Formula	Space group	Case	Theory	Remark	Result
NiCu3O6	Cmmm	Cl substituting for O (4-fold site), 1 in 18	TM	-	D(E) averaged from about 0.4 eV below to about 0.4 eV above EF 0.470 states/eV per atom; spin polarisation of the electronic states near the Fermi level -13.58 %; net spin magnetic moment per cell 9.437 Bohr magnetons; maximum local spin moment 0.837 Bohr magnetons
Si2CGe	Cm	neutral Si vacancy (site 3 of 8), periodic cell with 48 atoms	GGA-PBEsol	-	D(E) averaged from about 0.4 eV below to about 0.4 eV above EF 0.210 states/eV per atom
RhPtNiAl3	P4mm	-	GGA-PBEsol	-	D(E) averaged from about 0.4 eV below to about 0.4 eV above EF 0.393 states/eV per atom
Pd6InSb	I4/mmm	-	MS-PBEl	-	D(E) averaged from about 0.4 eV below to about 0.4 eV above EF 0.512 states/eV per atom
ScNbCo4	F-43m	neutral interstitial O atom, periodic cell with 24 atoms	LDA	-	D(E) averaged from about 0.4 eV below to about 0.4 eV above EF 1.252 states/eV per atom
Y3PdZn2	P4/mmm	neutral Pd vacancy, 24-atom cell	HSE06	-	D(E) averaged from about 0.4 eV below to about 0.4 eV above EF 0.606 states/eV per atom
Ta12V	R-3m	neutral vanadium vacancy, periodic cell with 52 atoms	r²SCAN	-	D(E) averaged from about 0.4 eV below to about 0.4 eV above EF 0.872 states/eV per atom
Sc4C2SbTe	P-6m2	neutral Te vacancy, periodic cell with 32 atoms	r²SCAN	-	D(E) averaged from about 0.4 eV below to about 0.4 eV above EF 0.384 states/eV per atom
La2InGe2	P4/mbm	Ga dopant on an In site, sublattice concentration 1/6	GGA-PBEsol	-	D(E) averaged from about 0.4 eV below to about 0.4 eV above EF 0.472 states/eV per atom
Zr5Te6	P-3m1	-	vdW-DF-cx	-	D(E) averaged from about 0.4 eV below to about 0.4 eV above EF 0.620 states/eV per atom
Nb4AuZnC2	P-6m2	neutral Zn vacancy, periodic cell with 32 atoms	BLYP	-	D(E) averaged from about 0.4 eV below to about 0.4 eV above EF 0.574 states/eV per atom
IrCuB	Fdd2	-	LDA	-	D(E) averaged from about 0.4 eV below to about 0.4 eV above EF 0.230 states/eV per atom
Mn5Si3-type Nb5Si3	-	-	LDA	-	D(E) averaged from about 0.4 eV below to about 0.4 eV above EF 0.714 states/eV per atom
Sr6ZnIn	C2/m	-	r²SCAN	doubtful: the average over energy may be far from the value at the Fermi level itself, and can even change the other way	D(E) averaged from about 0.4 eV below to about 0.4 eV above EF 0.872 states/eV per atom
ScTi2InC	P4/mmm	neutral C vacancy, periodic cell with 30 atoms	r2SCAN+SOC	-	D(E) averaged from about 0.4 eV below to about 0.4 eV above EF 0.799 states/eV per atom
SrPdSn3	I4mm	-	GGA-PBEsol	-	D(E) averaged from about 0.4 eV below to about 0.4 eV above EF 0.321 states/eV per atom
Y4SnN2S	P-6m2	-	r2SCAN+SOC	-	D(E) averaged from about 0.4 eV below to about 0.4 eV above EF 0.319 states/eV per atom
Zr15C10N2O3	P-1	pair in the far arrangement	BLYP	-	D(E) averaged from about 0.4 eV below to about 0.4 eV above EF 0.308 states/eV per atom
Au2Sb	P6_3/mmc	-	GGA-PBEsol	-	D(E) averaged from about 0.4 eV below to about 0.4 eV above EF 0.376 states/eV per atom
Sr3Pt7Zn2	C2/m	neutral native Zn interstitial, periodic cell with 48 atoms	r²SCAN	-	D(E) averaged from about 0.4 eV below to about 0.4 eV above EF 0.378 states/eV per atom
La2Sc2In2O	I4/mmm	neutral interstitial H atom, periodic cell with 35 atoms	HISS	-	D(E) averaged from about 0.4 eV below to about 0.4 eV above EF 0.258 states/eV per atom
Sr3Pd4Sb4	Immm	-	r2SCAN+SOC	-	D(E) averaged from about 0.4 eV below to about 0.4 eV above EF 0.446 states/eV per atom
MgY3Ni8	Cm	neutral Y vacancy (next to 12 Ni and 4 Y), periodic cell with 36 atoms	r²SCAN	-	D(E) averaged from about 0.4 eV below to about 0.4 eV above EF 0.836 states/eV per atom
Ru6CoAg	P4/mmm	Au dopant on an Ag site, sublattice concentration 1/4	mBEEF	-	D(E) averaged from about 0.4 eV below to about 0.4 eV above EF 1.159 states/eV per atom